Calculated properties

| formula | system | method | remark | CQ(⁹¹Zr) [MHz] | spin density integrated over the atom's Voronoi cell [electrons] |
|---|---|---|---|---|---|
| monoclinic ZrO2 | (Si_Zr + Y_Zr) complex, charge 0, spin 1/2, about C1 symmetry, nucleus: Zr with 7 O at 2.05 to 2.27 Å, 2.27 Å from the atom with the most spin | r2SCAN on HSE06 geometries | a lower, rearranged state exists | -26.7 | -0.006 |